{"formula": "cubic Nb3In", "sg": "Pm-3n", "case": "Pb_{In}, 1 out of 8", "xc": "DFT-LDA", "substitution energy E_sub [eV]": 0.3}
{"formula": "Pd6MnCoPt2Ni14", "sg": "Fmm2", "xc": "r2SCAN meta-GGA", "DOS within ~0.4 eV of E_F [states/eV per atom]": 1.033, "spin polarisation near the Fermi level [%]": -70.26, "maximum atom-resolved spin moment [μ_B]": 3.921, "mixing enthalpy with respect to Pmm2 Pd3CoPtNi7 and Pmm2 Pd3MnPtNi7 [meV atom⁻¹]": -0.206}
{"formula": "triclinic Mg2Ta2O7(010) slab", "sg": "P-1", "case": "slab thickness = 15.4 Å", "xc": "r2SCAN meta-GGA", "EA [eV]": 2.6}
{"formula": "MgHg4STeSe3", "sg": "Pm", "xc": "DFT (PBEsol)", "enthalpy of formation [eV atom⁻¹]": -0.3}
{"formula": "R-niobia", "sg": "C2/m", "xc": "HSE03", "theoretical direct band gap [eV]": 4.279, "measured": "Nb2O5 (orthorhombic, Pbam): band gap 3.5 eV"}
{"formula": "orthorhombic Pb2CdSeTe2(010) slab", "sg": "Imm2", "case": "slab thickness = 12.4 Å", "xc": "HSE06 hybrid DFT", "remark": "doubtful: it includes the strain energy of another functional's geometry", "surface energy [J/m2]": 0.1}
{"formula": "cubic SrGeS3", "sg": "Pm-3m", "xc": "DFT (PBEsol)", "average volume per atom [Å³/atom]": 21}
{"formula": "Ba2SrCaSe3S", "sg": "Pm", "xc": "HSE06 hybrid DFT", "enthalpy of formation [eV atom⁻¹]": -2.2}
{"formula": "orthorhombic Ca2Al3(100) slab", "sg": "Fdd2", "case": "slab thickness = 5.1 Å", "xc": "PET-MAD-S 1.6 (machine-learned potential)", "surface energy [J/m2]": 0.9}
{"formula": "Al3GaP2Sb2", "sg": "Pm", "xc": "PET-OMAD-S (machine-learned potential)", "Hill-averaged shear modulus G_H [GPa]": 31.88, "Hill Young's modulus E_H [GPa]": 81.74, "maximum zone-centre vibrational frequency of the computational cell [1/cm]": 408.1, "mixing enthalpy with respect to Pmn21 Ga2PSb and Pmn21 Al2PSb [meV atom⁻¹]": 16.21, "ν_VRH": 0.282, "Vickers hardness H_V from an empirical formula [GPa]": 4.814}
{"formula": "Ni15AgB8", "sg": "Imm2", "xc": "r2SCAN meta-GGA", "a [angstrom]": 7.078, "length of lattice vector b [angstrom]": 8.541, "cell length c [angstrom]": 7.003}
{"formula": "tetragonal MgIr2O6(001) slab", "sg": "P42/mnm", "case": "slab thickness = 13.9 Å", "xc": "HSE06 hybrid DFT", "DOS within ~0.2 eV of E_F [states/eV per atom]": 0.410}
{"formula": "monoclinic CsAgAu2Se2", "sg": "C2/m", "case": "K_{Cs}, 1 out of 6", "xc": "r2SCAN meta-GGA", "a [angstrom]": 10.13, "length of lattice vector b [angstrom]": 6.461, "cell length c [angstrom]": 5.829, "doped-site bond distance d_avg, averaged over the 18 nearest neighbours [angstrom]": 4.017, "relative change in volume per atom [%]": -1.840}
{"formula": "trigonal BaFeO6I", "sg": "P312", "xc": "rMS-RPBEl", "remark": "not the ground state", "maximum atom-resolved spin moment [μ_B]": 2.829}
{"formula": "orthorhombic Al3BP3As", "sg": "Pmm2", "xc": "DFT (PBEsol)", "directional harmonic mean hole mass ⟨1/m_h*⟩⁻¹ [m_0]": 0.399, "Hill-averaged shear modulus G_H [GPa]": 51.79, "Hill Young's modulus E_H [GPa]": 131.5, "ν_VRH": 0.269, "Vickers hardness H_V from an empirical formula [GPa]": 7.821}
{"formula": "tetragonal Si5CGe4", "sg": "I-4", "case": "neutral Si_{Ge}, 40 atoms per supercell", "xc": "HSEsol", "theoretical largest E_g near the Fermi energy [eV]": 1.087, "theoretical HOMO-LUMO gap [eV]": 1.087}